The ligand transfer Cl* + Htfac → tfac* + HCl (tfac = trifluoroacetylacetonate), which hands tfac to a top Cu atom (originally bonded to 3 Cl) on CuCl(110) surface (surface unit cell of 1.60 nm²) was studied in HSE06-D3(BJ)//r2SCAN+rVV10 (remark: not checked against measurements; the whole slab distorted, so it may not be the real surface), where its E_ads of the reactant prior to reaction (more negative = stronger binding) equals -0.80 eV, its reaction energy from the separated reactants to the separated products equals 0.93 eV, its energy of the adsorbed products relative to the separated reactants, before desorption equals 1.61 eV and its reaction energy from the separated reactants to the separated products, in the surface's lowest form found equals 0.91 eV.
The reaction Si-H* + InCl3 → Si-InCl2* + HCl (ligand exchange on a hydrogen-ended surface) on H-saturated Si(100)-2×1 (two H per dimer, one on each Si) (1.18 nm² surface cell) was studied in HSE06-D3(BJ)//r2SCAN+rVV10 (remark: not checked against measurements), where its E(pre-reaction complex) − E(surface) − E(gas-phase reactant) equals -0.90 eV.